When a F_N-F_N pair in gallium nitride (charge +1, spin 1/2, about C1 symmetry, nucleus: Ga with 3 N at 1.97 to 1.99 Å and 1 Ga at 2.51 Å, 3.13 Å from the atom with the most spin) is calculated with DD-PBE0 on HSE06 geometries (remark: this charge is never the stable one; the isotropic part lacks core polarization), the Fermi contact term for ⁶⁹Ga is 95.1 MHz and the Ga-69 dipolar hyperfine constant A_dip (A∥ = A_iso + 2A_dip) is 20.5 MHz.